DFT results

PET-OMat-S (machine-learned potential) run on tetragonal Co₄FeSn₅ (space group P4/mmm) finished: volume = 15.7 Å³ per atom
LDA run on trigonal Li₂S₃SeTa₂ (space group P3m1) finished: volume = 15.4 Å³ per atom